First-principles data

Task: estimate the r2SCAN+rVV10 result for C16H15N3S2 [P-1].
Answer: electrons per atom (filled shells, S 3p) 4.1 and band centre from the valence band top (filled shells, S 3p) -2.16 eV

Task: estimate the DFT (r2SCAN) result for Eu2Be2GeO7 [P-421m].
Answer: electrons per atom (filled shells, Eu 5d) 1.1, band centre from the valence band top (filled shells, Eu 5d) -2.52 eV, electrons per atom (filled shells, Eu 4f) 6.2, band centre from the valence band top (filled shells, Eu 4f) -0.76 eV, electrons per atom (filled shells, Ge 4s) 0.5 and band centre from the valence band top (filled shells, Ge 4s) -7.36 eV

Task: estimate the DFT (r2SCAN) result for Ti2RhGa [P4/mmm].
Answer: electrons per atom (filled shells, Ti 3d) 2.9, band centre from the Fermi level (filled shells, Ti 3d) -1.91 eV, electrons per atom (filled shells, Rh 4d) 8.3, band centre from the Fermi level (filled shells, Rh 4d) -3.04 eV, electrons per atom (filled shells, Ga 4s) 1.2 and band centre from the Fermi level (filled shells, Ga 4s) -7.23 eV

Task: estimate the DFT (r2SCAN) result for Hf2PtZn [Amm2].
Answer: electrons per atom (filled shells, Hf 5d) 3.2, band centre from the Fermi level (filled shells, Hf 5d) -2.39 eV, electrons per atom (filled shells, Pt 5d) 8.8, band centre from the Fermi level (filled shells, Pt 5d) -4.31 eV, electrons per atom (filled shells, Zn 3d) 9.9 and band centre from the Fermi level (filled shells, Zn 3d) -7.50 eV

Task: estimate the DFT (r2SCAN) result for YCu2ZnGa [Imm2].
Answer: electrons per atom (filled shells, Ga 4s) 1.3, band centre from the Fermi level (filled shells, Ga 4s) -6.79 eV, electrons per atom (filled shells, Ga 4p) 3.0 and band centre from the Fermi level (filled shells, Ga 4p) -2.68 eV

Task: estimate the DFT (r2SCAN) result for Ta4Nb5W [P4/mmm].
Answer: electrons per atom (filled shells, Ta 5d) 3.9, band centre from the Fermi level (filled shells, Ta 5d) -1.64 eV, electrons per atom (filled shells, Nb 4d) 4.3, band centre from the Fermi level (filled shells, Nb 4d) -1.78 eV, electrons per atom (filled shells, W 5d) 4.9 and band centre from the Fermi level (filled shells, W 5d) -1.92 eV

Q: What does DFT (r2SCAN) give for ScPdPtAu [I-4m2]?
A: The electrons per atom (filled shells, Au 5d) is 9.6 and the band centre from the Fermi level (filled shells, Au 5d) is -4.77 eV.

Task: estimate the DFT (r2SCAN) result for ScRhAu2 [P4/mmm].
Answer: electrons per atom (filled shells, Sc 3d) 1.8, band centre from the Fermi level (filled shells, Sc 3d) -3.33 eV, electrons per atom (filled shells, Rh 4d) 8.5, band centre from the Fermi level (filled shells, Rh 4d) -2.37 eV, electrons per atom (filled shells, Au 5d) 9.6 and band centre from the Fermi level (filled shells, Au 5d) -5.40 eV

Q: What does r2SCAN+rVV10 give for ScZrSb2 [I41/amd]?
A: The electrons per atom (filled shells, Sc 3d) is 1.9, the band centre from the Fermi level (filled shells, Sc 3d) is -2.62 eV, the electrons per atom (filled shells, Zr 4d) is 3.1, the band centre from the Fermi level (filled shells, Zr 4d) is -2.79 eV, the electrons per atom (filled shells, Sb 5s) is 1.6 and the band centre from the Fermi level (filled shells, Sb 5s) is -10.03 eV.

Q: What does DFT (r2SCAN) give for La3Ge2S8Cl [C2/c]?
A: The electrons per atom (filled shells, La 5d) is 1.6, the electrons per atom (filled shells, La 4f) is 0.2, the band centre from the valence band top (filled shells, La 4f) is -1.37 eV, the electrons per atom (filled shells, Ge 4s) is 1.2, the band centre from the valence band top (filled shells, Ge 4s) is -9.83 eV and the electrons per atom (filled shells, Ge 4p) is 2.2.

Task: estimate the DFT (r2SCAN) result for Au2Al [Pnma].
Answer: electrons per atom (filled shells, Au 5d) 9.6, band centre from the Fermi level (filled shells, Au 5d) -5.33 eV, electrons per atom (filled shells, Al 3p) 2.4 and band centre from the Fermi level (filled shells, Al 3p) -4.75 eV

Q: What does DFT (r2SCAN) give for Sc8Ge3PS4 [R-3m]?
A: The electrons per atom (filled shells, Sc 3d) is 1.8, the band centre from the Fermi level (filled shells, Sc 3d) is -2.85 eV, the electrons per atom (filled shells, Ge 4s) is 1.4, the band centre from the Fermi level (filled shells, Ge 4s) is -8.49 eV, the electrons per atom (filled shells, Ge 4p) is 3.3 and the band centre from the Fermi level (filled shells, Ge 4p) is -1.95 eV.